## La2GaAl7 (space group P4mm)
r²SCAN results
bare Drude plasma energy: 4.79 eV
minimum Drude plasma frequency over polarization directions: 4.58 eV
lowest plasmon excitation energy: 13.47 eV
plasmonic figure of merit −ε′/ε″ at 633 nm: 0.16
solar-weighted absorptance of an optically thick sample: 36 %
light transmittance τv of a 10 nm layer: 19 %